Computed values

Task: estimate the WC result for NiPt (Amm2) (under uniaxial strain of +1% in the [001] direction, other dimensions fixed).
Answer: magnetic moment 0.55 μ_B/atom
Measurements on unstrained NiPt (disordered, Fm-3m) find a saturation moment per atom of 0.25 μB (disordered, vibrating sample magnetometer).

Task: estimate the BLYP result for RuCo2Ni (Cm).
Answer: magnetic moment 0.75 μ_B/atom

Q: What does vdW-DF2 give for Fe₃CoNi₁₂ (P4/mmm)?
A: The magnetic moment is 1.07 μ_B/atom.

Q: What does HSE06 give for Mn2CuSi (F-43m) (remark: doubtful)?
A: The magnetic moment is 0.14 μ_B/atom.